DFT results

Hf1 O4 Si1 (No. 141), Bi on the Hf site (Bi_Hf), charge 0, spin 1/2, about D2d symmetry, nucleus: Si with 4 O at 1.62 to 1.63 Å, 3.67 Å from the atom with the most spin, mean of 4 alike
functional: HSE06
remark: the isotropic part lacks core polarization
isotropic hyperfine constant a(²⁹Si): -6.26 MHz
axial spin-dipolar term b of the ²⁹Si A-tensor (A∥ = a_iso + 2b): -1.41 MHz

amorphous multicomponent oxide with In, Ga and Zn cations in a mole ratio of 4:1:1, In atom (bonded to 5 O and 1 H; to 6 O without the defect; 2.04 Å from the defect) at an O vacancy holding one H (charge +1; as H on metal; the missing O was bonded to 3 In and 1 Zn; nearest metals In at 2.2 Å, In at 2.3 Å, Zn at 2.5 Å, In at 2.6 Å and Ga at 3.3 Å)
functional: HSE06 on r2SCAN geometries
remark: such values missed their lab check, which had only other elements; a learned potential made the glass
C_Q(¹¹⁵In): 125 MHz